Compound & System & Functional & Remark & E$_{des}$ of the gaseous product [eV] \\
\hline
amorphous SiO$_2$ functionalized with Si-CH$_3$ at 4.1 groups per nm² & etch step (*O)2Si(CH3)2 + HF(g) + H2O(g) → (*O)SiF(CH3)2 + *OH + H2O(g) (HF breaking the Si-O back bond, with H2O as the proton's relay), central Si with r(Si–O) = 1.64, 1.65 Å and r(Si–C) = 1.84, 1.85 Å before reaction, scissile bond 1.65 Å, A$_{cell}$ = 1.45 nm² & HSE06-D3(BJ)//r2SCAN+rVV10 & not checked against measurements; a better way to the gas may need less; may include the release of crowding strain; one patch of a glass that a learned potential made; one site of one small amorphous model & 0.18 \\